{"compound": "Y(SeO4)F", "space_group": "C2/m, No. 12", "method": "r2SCAN meta-GGA", "mh at 3° to the (001) plane normal [m_0]": 4.1, "valence-band hole effective mass at an angle of 3° to a [m_0]": 16, "hole mass along the b-axis [m_0]": 49}
{"compound": "C18H13Br2Cl", "space_group": "C2", "method": "r²SCAN+rVV10", "hole mass along the b-axis [m_0]": 1.6, "valence-band hole effective mass at an angle of 16° to a [m_0]": 21}
{"compound": "V4O7F5", "space_group": "P1, No. 1", "method": "r²SCAN+U", "[1−10] hole mass [m_0]": 3.1}
{"compound": "Li6SeO6", "space_group": "R-3, No. 148", "method": "r2SCAN meta-GGA", "effective hole mass parallel to the ab plane [m_0]": 5.1, "hole mass parallel to the c-axis [m_0]": 5.8}
{"compound": "Cs3W2NCl10", "space_group": "I4/mmm, No. 139", "method": "r²SCAN+U+rVV10", "effective hole mass parallel to the ab plane [m_0]": 36}
{"compound": "Cm2Cl5", "space_group": "C2/c, No. 15", "method": "r2SCAN meta-GGA", "valence-band hole effective mass at an angle of 2° to c [m_0]": 15}
{"compound": "C6H4N4O3Zn", "space_group": "P21/c, No. 14", "method": "r²SCAN+rVV10", "valence-band hole effective mass at an angle of 13° to a [m_0]": 8.2, "mh at 13° to the (001) plane normal [m_0]": 15, "hole mass along the b-axis [m_0]": 16}
{"compound": "C10H8I2N2Zn", "space_group": "C2/c, No. 15", "method": "r²SCAN+rVV10", "hole mass along the b-axis [m_0]": 5.1, "valence-band hole effective mass at an angle of 16° to a [m_0]": 15, "mh at 16° to the (001) plane normal [m_0]": 22}
{"compound": "Ba5Bi3O", "space_group": "I4/mcm, No. 140", "method": "r²SCAN+rVV10", "effective hole mass parallel to the ab plane [m_0]": 0.69, "hole mass parallel to the c-axis [m_0]": 18}
{"compound": "RbAcPdO3", "space_group": "C2/m", "method": "r2SCAN meta-GGA", "hole mass along the b-axis [m_0]": 1.3, "valence-band hole effective mass at an angle of 2° to c [m_0]": 6.6}
{"compound": "PuCl4", "space_group": "Cmmm", "method": "r²SCAN+rVV10", "m*h,a [m_0]": 1.7, "hole mass along the b-axis [m_0]": 11, "hole mass parallel to the c-axis [m_0]": 12}
{"compound": "Rb2CmTe3O12", "space_group": "C2/m, No. 12", "method": "r2SCAN meta-GGA", "hole effective mass at 13 degrees from the direction perpendicular to the bc plane [m_0]": 11, "valence-band hole effective mass at an angle of 13° to c [m_0]": 22, "hole mass along the b-axis [m_0]": 30}
{"compound": "Ba2Ni3O8", "space_group": "C2/m", "method": "r²SCAN+U", "valence-band hole effective mass at an angle of 2° to a [m_0]": 2.2, "hole mass along the b-axis [m_0]": 2.9}
{"compound": "CuHg2BS4", "space_group": "I-4, No. 82", "method": "r2SCAN meta-GGA", "effective hole mass parallel to the ab plane [m_0]": 1.0, "hole mass parallel to the c-axis [m_0]": 0.75}
{"compound": "Cs2GaNpBr6", "space_group": "C2/m, No. 12", "method": "r²SCAN+rVV10", "hole mass along the b-axis [m_0]": 1.8, "valence-band hole effective mass at an angle of 9° to c [m_0]": 1.8, "hole effective mass at 9 degrees from the direction perpendicular to the bc plane [m_0]": 7.0}
{"compound": "Na3Sr2TcO6", "space_group": "C2/m, No. 12", "method": "r2SCAN meta-GGA", "valence-band hole effective mass at an angle of 2° to c [m_0]": 27, "hole mass along the b-axis [m_0]": 48}